We ran r2SCAN on a neutral Pd monovacancy in PdCu4 [C2/m, no. 12] (30-atom cell) and found that its mean radial displacement of the defect's first coordination shell (positive outward) is -0.058 Å and its displacement d_max of the most displaced host atom is 0.079 Å.